Simulation summary

At the DLPNO-CCSD(T)/CBS//B3LYP-D4 plus ωB97M-V/SMD solvation level, HF-induced splitting of SiF3-OSi(OH)3 (SiO2 model cluster) at its Si–O bond under aqueous conditions (cluster-continuum, 1 added explicit waters, etchant at 1 M, addition–elimination via an adduct) (remark: this method missed its lab check) shows a ΔG(separated reactants → reactant complex) at 25 °C of 28.0 kJ/mol, a relative Gibbs energy of TS1 (Si-F bond forming and H transfer, 25 °C, separated reactants taken as zero) of 43.2 kJ/mol, a G(first intermediate, adduct) − G(separated reactants) at 25 °C of 31.5 kJ/mol, a Gibbs free energy of the second transition state (H transfer) relative to the separated reactants at 25 °C of 36.5 kJ/mol and a Gibbs free energy change from the separated reactants to the product complex at 25 °C of 36.0 kJ/mol.
At the LC-ωPBE-D3(BJ)/SMD//B3LYP-D4 level, the water-driven breaking of the Si–O bond in Si(OH)3–OPO(OH)2 (model cluster for PSG) in aqueous solution, promoted by H3PO4 (3 additional explicit water molecules, 1 M etchant, associative mechanism) (remark: this method missed its lab check) shows a ΔG(separated reactants → reactant complex) at 25 °C of -17.8 kJ/mol and a Gibbs free energy change from the separated reactants to the product complex at 25 °C of -8.1 kJ/mol.
At the ωB97M-V/SMD//B3LYP-D4 level, the aqueous cleavage of the Si-O bond of Si(CH2OH)(OH)2-OSiH3 (a cluster model of a low-k film or a silane's monolayer) by H3PO4 (3 further explicit waters, etchant at 1 mol/L, associative path) (remark: this method missed its lab check) shows a ΔG(separated reactants → reactant complex) at 25 °C of 10.9 kJ/mol, a G(first intermediate, adduct) − G(separated reactants) at 25 °C of 51.3 kJ/mol, a Gibbs free energy of the second transition state (H transfer) relative to the separated reactants at 25 °C of 64.2 kJ/mol, a ΔG of the second intermediate vs. separated reactants (adduct, 25 °C) of 58.3 kJ/mol, a free energy at 25 °C of the third activated complex (cleavage of the Si-O bond) with the separated reactants taken as zero of 60.6 kJ/mol and a Gibbs free energy change from the separated reactants to the product complex at 25 °C of 29.8 kJ/mol.
At the r2SCAN-D4/SMD//B3LYP-D4 level, the aqueous-phase reaction of F⁻ with Si(OH)3-SiH(SiH3)2 (Si cluster model) that breaks the Si-Si bond (3 additional explicit water molecules, 1 M etchant, associative mechanism) (remark: this method missed its lab check) shows a ΔG(separated reactants → reactant complex) at 25 °C of 4.3 kJ/mol, a ΔG_TS1 relative to the sum of the isolated reactants (Si–F bond making, T = 25 °C) of 35.2 kJ/mol, a G(first intermediate, adduct) − G(separated reactants) at 25 °C of 23.6 kJ/mol, a ΔG(TS2, Si–Si cleavage) vs. separated reactants at 25 °C of 27.8 kJ/mol, a G(INT2) − G(separated reactants) at 25 °C (bond broken, new group on the center) of -7.6 kJ/mol and a Gibbs free energy of TS3 (H transfer) relative to the separated reactants at 25 °C of -2.4 kJ/mol.